Simulation summary

Task: estimate the transition-state theory on HSE06-D3(BJ)//r2SCAN+rVV10 result for the reaction C(CH3)3* → H* + CH2C(CH3)2(g) (β-hydride elimination; the group's β H atom goes to a surface Sb atom that is bonded to its site) at two bonded surface atoms (Al-C(CH3)3 and bare Sb) on otherwise clean (110)-oriented AlSb surface (1.61 nm² surface cell) (remark: not checked against measurements; a lower path may exist).
Answer: base-10 logarithm of the barrier-crossing rate constant in s⁻¹ at 400 °C 0.6, base-10 logarithm of the barrier-crossing rate constant in s⁻¹ at 550 °C 2.9 and base-10 logarithm of the barrier-crossing rate constant in s⁻¹ at 700 °C 4.5

Task: estimate the transition-state theory on rev-vdW-DF2//r2SCAN+rVV10 result for the reaction (O)2AlMe* + H2O → (O)2Al(OH)* + CH4 (co-reactant's ligand exchange; following O-H* + AlMe3 → O-AlMe2* + CH4 and then O-H* + O-AlMe2* → (O)2AlMe* + CH4; the grafted Al is bonded to two O and one OH of the surface) on (0001)-oriented α-Al$_{2}$O$_{3}$ with a hydroxylated surface, 15.3 bridge-bonded OH per nm² (1.37 nm² surface cell) (remark: r2SCAN+rVV10 missed its lab check on barriers).
Answer: log10 k (s⁻¹) for barrier crossing from the adsorbed state, 300 °C 2.8 and log10 k (s⁻¹) for barrier crossing from the adsorbed state, 400 °C 4.2

Q: What does transition-state theory on ωB97M-V//r2SCAN+rVV10 give for the etch step (*Ge)SiF3 + HF(g) + H2O(g) → *GeH + H2O(g) + SiF4(g) (HF breaking the last Si-Ge back bond, with H2O as the proton's relay; once the site has reacted with 2 HF) on Si0.5Ge0.5(100)-(2×1), with one H on each dimer atom (at a site where one Si atom starts bonded to F at 1.58, F at 1.59, F at 1.59, Ge at 2.37 Å, 1.22 nm² cell) (remark: r2SCAN+rVV10 missed its lab check on barriers; a lower path may exist; one random arrangement of the alloy)?
A: The log10 k (k in s⁻¹) at 25 °C, starting from the adsorbed state is -10.7, the log10 k (k in s⁻¹) at 250 °C, starting from the adsorbed state is -1.6 and the log10 k (k in s⁻¹) at 600 °C, starting from the adsorbed state is 3.2.

Q: What does transition-state theory on HSE06-D3(BJ)//r2SCAN+rVV10 give for the reaction O-H* + SiH3(NiPr2) → O-SiH3* + HNiPr2 (first ligand exchange) on hydroxylated bixbyite Y$_{2}$O$_{3}$(111), OH_br density = 3.1 nm⁻² (br = bridging) (1.94 nm² surface cell) (remark: r2SCAN+rVV10 missed its lab check on barriers; a higher saddle may lie on the way; the products lie above the transition state)?
A: The log10 k (s⁻¹) for barrier crossing from the adsorbed state, 100 °C is 1.3, the log10 k (s⁻¹) for barrier crossing from the adsorbed state, 200 °C is 3.6, the log10 k (s⁻¹) for barrier crossing from the adsorbed state, 300 °C is 5.1 and the log10 k (s⁻¹) for barrier crossing from the adsorbed state, 400 °C is 6.2.

Q: What does transition-state theory on ωB97M-V//r2SCAN+rVV10 give for the reaction PH2* → PH* + H* (decomposition of an adsorbed fragment; the group's H moves to a surface As atom that is three or more bonds from its site) at two bonded surface atoms (In-PH2 and As-H) on otherwise clean (110)-oriented InAs surface (1.57 nm² surface cell) (remark: r2SCAN+rVV10 missed its lab check on barriers; the surface rearranged as it relaxed)?
A: The base-10 logarithm of the barrier-crossing rate constant in s⁻¹ at 400 °C is -2.5, the base-10 logarithm of the barrier-crossing rate constant in s⁻¹ at 550 °C is 0.0 and the base-10 logarithm of the barrier-crossing rate constant in s⁻¹ at 700 °C is 1.8.

Q: What does transition-state theory on HSE06-D3(BJ)//r2SCAN+rVV10 give for the reaction O-H* + AlEt3 → O-AlEt2* + C2H6 (first ligand exchange) on hydroxylated hexagonal La$_{2}$O$_{3}$(0001) surface with 10.0 OH/nm² (1.20 nm² surface cell) (remark: r2SCAN+rVV10 missed its lab check on barriers)?
A: The log10 k (s⁻¹) for barrier crossing from the adsorbed state, 100 °C is 5.0, the log10 k (s⁻¹) for barrier crossing from the adsorbed state, 200 °C is 6.6, the log10 k (s⁻¹) for barrier crossing from the adsorbed state, 300 °C is 7.5 and the log10 k (s⁻¹) for barrier crossing from the adsorbed state, 400 °C is 8.2.

Q: What does transition-state theory on r2SCAN+rVV10 give for the etch step (*N)2(*NH)SiH + HF(g) + HF(g) → (*N)(*NH)SiHF + *NH + HF(g) (HF breaking the Si-N back bond (to *N), with a second HF as the proton's relay) on β-Si3N4(0001) with 6.0 Si-H and 6.0 NH per nm² (1.50 nm² cell) (remark: this method missed its lab check on barriers; the products lie above the transition state)?
A: The log₁₀ of the surface reaction rate constant k (s⁻¹) from the adsorbed state at 25 °C is -2.7, the log₁₀ of the surface reaction rate constant k (s⁻¹) from the adsorbed state at 250 °C is 3.6 and the log₁₀ of the surface reaction rate constant k (s⁻¹) from the adsorbed state at 600 °C is 7.0.

Task: estimate the transition-state theory on r2SCAN+rVV10 result for the reaction O-WCl4* + BEt3 → O-WEtCl3* + BEt2Cl (ligand swap with a co-reactant; following O-H* + WCl5 → O-WCl4* + HCl; the grafted W is bonded to one O and one OH of the surface) on hydroxylated α-cristobalite SiO$_{2}$(101) with 4.9 single silanols per nm² (1.63 nm² surface cell) (remark: not checked against measurements; the reference surface relaxed to a lower form).
Answer: log10 k (s⁻¹) for barrier crossing from the adsorbed state, 100 °C -1.0, log10 k (s⁻¹) for barrier crossing from the adsorbed state, 200 °C 1.8, log10 k (s⁻¹) for barrier crossing from the adsorbed state, 300 °C 3.6 and log10 k (s⁻¹) for barrier crossing from the adsorbed state, 400 °C 4.9

Task: estimate the transition-state theory on HSE06-D3(BJ)//r2SCAN+rVV10 result for the reaction AsH2C(CH3)3(g) → AsHC(CH3)3* + H* (dissociative adsorption; AsHC(CH3)3 goes to the Ga atom and H to the P atom) at two bonded surface atoms (bare Ga and bare P) on bare GaP(110) (1.25 nm² supercell) (remark: r2SCAN+rVV10 missed its lab check on barriers).
Answer: log10 k for the surface reaction of the adsorbed reactant (k in s⁻¹, 400 °C) 4.8, log10 k for the surface reaction of the adsorbed reactant (k in s⁻¹, 550 °C) 6.3 and log10 k for the surface reaction of the adsorbed reactant (k in s⁻¹, 700 °C) 7.4

Q: What does transition-state theory on RPBE//r2SCAN+rVV10 give for the reaction SiH2I2 → SiH2I* + I* (dissociative adsorption) on bare TiN(100) facet (1.16 nm² surface cell) (remark: r2SCAN+rVV10 missed its lab check on barriers; a barrierless path may exist; its electronic state is in doubt)?
A: The log10 k (s⁻¹) for barrier crossing from the adsorbed state, 100 °C is 9.8, the log10 k (s⁻¹) for barrier crossing from the adsorbed state, 200 °C is 10.3, the log10 k (s⁻¹) for barrier crossing from the adsorbed state, 300 °C is 10.6 and the log10 k (s⁻¹) for barrier crossing from the adsorbed state, 400 °C is 10.9.

Task: estimate the transition-state theory on r2SCAN+rVV10 result for the reaction O-H* + O-AlMe2* → (O)2AlMe* + CH4 (later ligand exchange; following O-H* + AlMe3 → O-AlMe2* + CH4; the grafted Al is bonded to two O and one OH of the surface) on hydroxylated monoclinic HfO$_{2}$ (001) with a bridging OH density of 7.6 nm⁻² (1.06 nm² supercell) (remark: this method missed its lab check on barriers).
Answer: common logarithm of the barrier-crossing rate coefficient in s⁻¹ at 100 °C 5.0, common logarithm of the barrier-crossing rate coefficient in s⁻¹ at 200 °C 6.7, common logarithm of the barrier-crossing rate coefficient in s⁻¹ at 300 °C 7.7 and common logarithm of the barrier-crossing rate coefficient in s⁻¹ at 400 °C 8.5

Task: estimate the transition-state theory on rev-vdW-DF2//r2SCAN+rVV10 result for the reaction BCl3 → BCl2* + Cl* (dissociative adsorption) on Ta(110) clean surface (1.23 nm² surface cell) (remark: r2SCAN+rVV10 missed its lab check on barriers).
Answer: log10 k (s⁻¹) for barrier crossing from the adsorbed state, 100 °C 11.9 and log10 k (s⁻¹) for barrier crossing from the adsorbed state, 200 °C 12.1

Task: estimate the transition-state theory on r2SCAN+rVV10 result for the reaction Zn(C2H5)2(g) → ZnC2H5* + C2H5* (dissociative adsorption; ZnC2H5 goes to the P atom and C2H5 to the In atom) at two bonded surface atoms (bare In and bare P) on bare InP(110) (1.47 nm² supercell) (remark: this method missed its lab check on barriers; a lower path may exist).
Answer: log10 k for the surface reaction of the adsorbed reactant (k in s⁻¹, 400 °C) 10.6, log10 k for the surface reaction of the adsorbed reactant (k in s⁻¹, 550 °C) 11.0 and log10 k for the surface reaction of the adsorbed reactant (k in s⁻¹, 700 °C) 11.3

Task: estimate the transition-state theory on r2SCAN+rVV10 result for the reaction H* + H* → H2(g) (recombinative desorption) at two neighbouring top atoms (Ga-H and Ga-H) on hydrogen-covered Al$_{0.5}$Ga$_{0.5}$N(0001) (three in four outer atoms covered by H, A = 1.02 nm²) (remark: this method missed its lab check on barriers; one random arrangement of the alloy).
Answer: common logarithm of the barrier-crossing rate coefficient in s⁻¹ at 700 °C 1.7, common logarithm of the barrier-crossing rate coefficient in s⁻¹ at 900 °C 3.9 and common logarithm of the barrier-crossing rate coefficient in s⁻¹ at 1100 °C 5.5

Q: What does transition-state theory on HSE06-D3(BJ)//r2SCAN+rVV10 with a ωB97M-V cluster correction give for the etch step (*Ge)(*GeH)Ge(OH)2 + H2O(g) + NH3(g) → (*Ge)Ge(OH)3 + *GeH2 + NH3(g) (H2O breaking the Ge-Ge chain bond, with NH3 as the proton's relay; once the site has reacted with 1 H2O) on Ge(110) surface with each topmost Ge atom bonded to one H atom (1.36 nm² surface cell) (remark: r2SCAN+rVV10 missed its lab check on barriers)?
A: The log₁₀ of the surface reaction rate constant k (s⁻¹) from the adsorbed state at 25 °C is -16.6, the log₁₀ of the surface reaction rate constant k (s⁻¹) from the adsorbed state at 250 °C is -4.3 and the log₁₀ of the surface reaction rate constant k (s⁻¹) from the adsorbed state at 600 °C is 2.3.

Q: What does transition-state theory on RPBE//r2SCAN+rVV10 give for the etch step *OH + *OH → *O + H2O(g) (H2O forming from OH and a neighbouring OH; once the site has reacted with 2 HBr) on bare (110) surface of rutile SnO$_{2}$ (1.29 nm² surface cell) (remark: not checked against measurements; sensitive to the slab's thickness; the initial surface may have a lower form)?
A: The log₁₀[k(25 °C)/s⁻¹] for the barrier-crossing step is -19.9, the log₁₀[k(250 °C)/s⁻¹] for the barrier-crossing step is -5.5 and the log₁₀[k(600 °C)/s⁻¹] for the barrier-crossing step is 2.1.

Q: What does transition-state theory on r2SCAN+rVV10 give for the reaction O2 → O* + O* (dissociative adsorption) on Ir(111) clean surface (1.02 nm² surface cell) (remark: this method missed its lab check on barriers)?
A: The log10 k (s⁻¹) for barrier crossing from the adsorbed state, 100 °C is 11.3, the log10 k (s⁻¹) for barrier crossing from the adsorbed state, 200 °C is 11.7, the log10 k (s⁻¹) for barrier crossing from the adsorbed state, 300 °C is 11.9 and the log10 k (s⁻¹) for barrier crossing from the adsorbed state, 400 °C is 12.1.

Q: What does transition-state theory on rev-vdW-DF2//r2SCAN+rVV10 give for the reaction In (adatom) + As (top layer) → In (top layer) + As (adatom) (an adatom's exchange into the top layer) on clean Si(001)-2×1 whose outermost atomic layer is As (2.36 nm² surface cell) (remark: not checked against measurements; a higher saddle may lie on the way)?
A: The base-10 logarithm of the barrier-crossing rate constant in s⁻¹ at 400 °C is 1.9, the base-10 logarithm of the barrier-crossing rate constant in s⁻¹ at 600 °C is 4.3, the base-10 logarithm of the barrier-crossing rate constant in s⁻¹ at 800 °C is 5.8 and the base-10 logarithm of the barrier-crossing rate constant in s⁻¹ at 1000 °C is 6.8.

Task: estimate the transition-state theory on HSE06-D3(BJ)//r2SCAN+rVV10 result for the reaction SiH3* → SiH2* + H* (decomposition of an adsorbed fragment; the group's H moves to a surface Si atom that is two bonds from its site) at the two atoms of one dimer (Si-SiH3 and Si-H) on otherwise clean Si(001)-2×1, strained by +3.0% in its plane (2.51 nm² cell) (remark: r2SCAN+rVV10 missed its lab check on barriers; a bare dimer is flat rather than buckled in some state; a spin crossing wasn't calculated; on this stretched face a flat dimer may be lower; this method's largest rise lies between other states).
Answer: common logarithm of the rate constant in s⁻¹ for going from the path's initial state over the barrier at 400 °C 5.8, common logarithm of the rate constant in s⁻¹ for going from the path's initial state over the barrier at 600 °C 7.3, common logarithm of the rate constant in s⁻¹ for going from the path's initial state over the barrier at 800 °C 8.2 and common logarithm of the rate constant in s⁻¹ for going from the path's initial state over the barrier at 1000 °C 8.9

Q: What does transition-state theory on RPBE//r2SCAN+rVV10 give for the reaction N2H4 → NHNH2* + H* (dissociative adsorption) on clean amorphous InGaZnO$_{4}$ surface (1.16 nm² supercell) (remark: r2SCAN+rVV10 missed its lab check on barriers; a lower path may exist; one patch of a glass that a learned potential made)?
A: The log10 k for the surface reaction of the adsorbed reactant (k in s⁻¹, 100 °C) is -0.5, the log10 k for the surface reaction of the adsorbed reactant (k in s⁻¹, 200 °C) is 2.3, the log10 k for the surface reaction of the adsorbed reactant (k in s⁻¹, 300 °C) is 4.2 and the log10 k for the surface reaction of the adsorbed reactant (k in s⁻¹, 400 °C) is 5.5.

Q: What does transition-state theory on rev-vdW-DF2//r2SCAN+rVV10 give for the etch step *RhF3 + *F → RhF4(g) (the Rh is an adatom, and takes F from the terrace) on Rh(111) with 1.0×10¹⁴ cm⁻² F adsorbed on the terrace (0.99 nm² surface cell) (remark: not checked against measurements; a higher saddle may lie on the way; its electronic state is in doubt; r2SCAN+rVV10's magnetism here may be an artefact; the initial surface has a lower form; the products lie above the transition state)?
A: The log10 of the first-order rate constant k (s⁻¹) for crossing the barrier at 25 °C is 7.6, the log10 of the first-order rate constant k (s⁻¹) for crossing the barrier at 250 °C is 10.0 and the log10 of the first-order rate constant k (s⁻¹) for crossing the barrier at 600 °C is 11.2.

Q: What does transition-state theory on ωB97M-V//r2SCAN+rVV10 give for the reaction O-Ti(NMe2)3* + H2O → O-Ti(NMe2)2(OH)* + HNMe2 (co-reactant's ligand exchange; following O-H* + Ti(NMe2)4 → O-Ti(NMe2)3* + HNMe2; the grafted Ti is bonded to two O and one OH of the surface) on non-crystalline Ta$_{2}$O$_{5}$ with 4.7 surface OH per nm² (1.27 nm² surface cell) (remark: r2SCAN+rVV10 missed its lab check on barriers; a barrierless path may exist; a higher saddle may lie on the way; a lower path may exist; one patch of a glass that a learned potential made; other bonds change too)?
A: The log10 k (s⁻¹) for barrier crossing from the adsorbed state, 100 °C is 8.0, the log10 k (s⁻¹) for barrier crossing from the adsorbed state, 200 °C is 9.3, the log10 k (s⁻¹) for barrier crossing from the adsorbed state, 300 °C is 10.2 and the log10 k (s⁻¹) for barrier crossing from the adsorbed state, 400 °C is 10.8.

Q: What does transition-state theory on ωB97M-V//r2SCAN+rVV10 give for the reaction OH* + H* → O* + H2(g) (elimination from an adsorbed fragment; the group's H leaves with the other site's H) at two neighbouring top atoms (In-OH and In-H) on InN(0001) with H background coverage around the reaction site (θ(H) = 3/4, in-plane cell area 1.30 nm²) (remark: not checked against measurements; the surface rearranged as it relaxed)?
A: The base-10 logarithm of the barrier-crossing rate constant in s⁻¹ at 400 °C is 1.1, the base-10 logarithm of the barrier-crossing rate constant in s⁻¹ at 550 °C is 3.2 and the base-10 logarithm of the barrier-crossing rate constant in s⁻¹ at 700 °C is 4.6.

Task: estimate the transition-state theory on r2SCAN+rVV10 result for the reaction O-InMe2* + OH → O-InMe(OH)* + Me (ligand's substitution by a radical; following O-H* + InMe3 → O-InMe2* + CH4; the grafted In is bonded to one O and one OH of the surface) on hydroxylated bixbyite In$_{2}$O$_{3}$(111), OH_br density = 3.4 nm⁻² (br = bridging) (1.78 nm² surface cell) (remark: not checked against measurements; a barrierless path may exist; a lower path may exist; the surface has already gained unpaired spins).
Answer: log10 k (s⁻¹) for barrier crossing from the adsorbed state, 100 °C 11.1, log10 k (s⁻¹) for barrier crossing from the adsorbed state, 200 °C 11.4, log10 k (s⁻¹) for barrier crossing from the adsorbed state, 300 °C 11.6 and log10 k (s⁻¹) for barrier crossing from the adsorbed state, 400 °C 11.8

Task: estimate the transition-state theory on rev-vdW-DF2//r2SCAN+rVV10 result for the ligand transfer F* + Si(CH3)4 → CH3* + SiF(CH3)3, which hands CH3 to a top Hf atom (originally bonded to 6 F) on amorphous HfOF$_{2}$ (1.39 nm² surface cell) (remark: r2SCAN+rVV10 missed its lab check on barriers; a higher saddle may lie on the way; one site of one small amorphous model; the barrier may be largely the molecule's release from another site).
Answer: log10 k (k in s⁻¹) at 150 °C, starting from the adsorbed state -11.4, log10 k (k in s⁻¹) at 250 °C, starting from the adsorbed state -7.0 and log10 k (k in s⁻¹) at 350 °C, starting from the adsorbed state -4.0

Q: What does transition-state theory on HSE06-D3(BJ)//r2SCAN+rVV10 give for the ligand transfer F* + AlCl(CH3)2 → CH3* + AlFCl(CH3), which hands CH3 to a top Sr atom (originally bonded to 7 F) on SrF$_{2}$(111) (1.29 nm² surface cell) (remark: r2SCAN+rVV10 missed its lab check on barriers; a higher saddle may lie on the way; the products lie above the transition state)?
A: The log10 k (k in s⁻¹) at 150 °C, starting from the adsorbed state is -17.1, the log10 k (k in s⁻¹) at 250 °C, starting from the adsorbed state is -11.4 and the log10 k (k in s⁻¹) at 350 °C, starting from the adsorbed state is -7.6.

Task: estimate the transition-state theory on r2SCAN+rVV10 result for the reaction O-H* + AlCl3 → O-AlCl2* + HCl (first ligand exchange) on hydroxylated wurtzite ZnO(10$\bar{1}$0) with 3.0 singly coordinated (terminal) OH, 3.0 bridging OH and 3.0 H$_{2}$O per nm² (1.34 nm² surface cell) (remark: this method missed its lab check on barriers; other bonds change too; the products lie above the transition state).
Answer: log10 of the rate constant in s⁻¹ from an intermediate at 100 °C 4.8, log10 of the rate constant in s⁻¹ from an intermediate at 200 °C 6.6, log10 of the rate constant in s⁻¹ from an intermediate at 300 °C 7.9 and log10 of the rate constant in s⁻¹ from an intermediate at 400 °C 8.7

Task: estimate the transition-state theory on rev-vdW-DF2//r2SCAN+rVV10 result for the reaction Ti(NMe2)4 → Ti(NMe2)3* + NMe2* (dissociative adsorption) on bare Co(0001) (0.84 nm² cell) (remark: r2SCAN+rVV10 missed its lab check on barriers; crowded by its periodic images).
Answer: log10 k (s⁻¹) for barrier crossing from the adsorbed state, 100 °C 6.8, log10 k (s⁻¹) for barrier crossing from the adsorbed state, 200 °C 8.1, log10 k (s⁻¹) for barrier crossing from the adsorbed state, 300 °C 9.0 and log10 k (s⁻¹) for barrier crossing from the adsorbed state, 400 °C 9.6

Q: What does transition-state theory on r2SCAN+rVV10 give for the reaction SiH2Cl* → SiH2* + Cl* (decomposition of an adsorbed fragment; the group's Cl moves to a surface Ge atom that is three or more bonds from its site, and its Si atom bonds to a surface Ge atom that is two bonds from its site) at the two atoms of one dimer (Ge-SiH2Cl and Sn-Cl) on clean Ge(001)-(2×1) apart from the reaction site (2.56 nm² surface cell) (remark: this method missed its lab check on barriers; a higher saddle may lie on the way; a lower path may exist; a state with two lone dangling bonds may have a lower, spin-polarized form; other bonds change too; the reference surface relaxed to a lower form)?
A: The base-10 logarithm of the barrier-crossing rate constant in s⁻¹ at 300 °C is 1.0, the base-10 logarithm of the barrier-crossing rate constant in s⁻¹ at 400 °C is 2.7 and the base-10 logarithm of the barrier-crossing rate constant in s⁻¹ at 500 °C is 3.9.

Task: estimate the transition-state theory on r2SCAN+rVV10 result for the reaction AsH2C(CH3)3(g) → AsHC(CH3)3* + H* (dissociative adsorption; AsHC(CH3)3 goes to the Ga atom and H to the Sb atom) at two bonded surface atoms (bare Ga and bare Sb) on clean GaSb (110) (1.58 nm² surface cell) (remark: this method missed its lab check on barriers).
Answer: log10 k (s⁻¹) for barrier crossing from the adsorbed state, 400 °C 4.0, log10 k (s⁻¹) for barrier crossing from the adsorbed state, 550 °C 5.7 and log10 k (s⁻¹) for barrier crossing from the adsorbed state, 700 °C 6.8

Q: What does transition-state theory on RPBE//r2SCAN+rVV10 give for the ligand transfer F* + AlCl(CH3)2 → Cl* + AlF(CH3)2, which hands Cl to a top La atom (originally bonded to 9 F; already with 2 Cl in place of as many F) on LaF$_{3}$(0001) (1.33 nm² surface cell) (remark: r2SCAN+rVV10 missed its lab check on barriers; a higher saddle may lie on the way; a lower path may exist; the saddle may be that of another motion)?
A: The log10 k (k in s⁻¹) at 150 °C, starting from the adsorbed state is 6.9, the log10 k (k in s⁻¹) at 250 °C, starting from the adsorbed state is 8.0 and the log10 k (k in s⁻¹) at 350 °C, starting from the adsorbed state is 8.8.

Task: estimate the transition-state theory on rev-vdW-DF2//r2SCAN+rVV10 result for the reaction CH3* + H* → CH4(g) (recombinative desorption) at two top atoms that face each other across a trough (Ga-CH3 and As-H) on otherwise clean (110)-oriented GaAs surface (1.35 nm² surface cell) (remark: r2SCAN+rVV10 missed its lab check on barriers).
Answer: base-10 logarithm of the barrier-crossing rate constant in s⁻¹ at 400 °C 4.9, base-10 logarithm of the barrier-crossing rate constant in s⁻¹ at 550 °C 6.3 and base-10 logarithm of the barrier-crossing rate constant in s⁻¹ at 700 °C 7.2